Pt at a Σ = 13 (510)[001] symmetric tilt GB in body-centred cubic Mo, solute swapped for a Mo atom 1.3 Å from the plane of the boundary, one per 0.76 nm² of boundary area; r2SCAN (remark: this method missed its lab check); impurity segregation energy with respect to the substitutional position in bulk Mo (negative = attractive): -0.99 eV